DFT results

Task: estimate the MACE-MPA-0 (machine-learned potential) result for Mo2CrMn [Fm-3m].
Answer: cell volume per atom 13.5 Å³ per atom

Q: What does SevenNet-0 (machine-learned potential) give for MnPt4Ni5 [P4/m]?
A: The bulk elastic modulus is 196 GPa.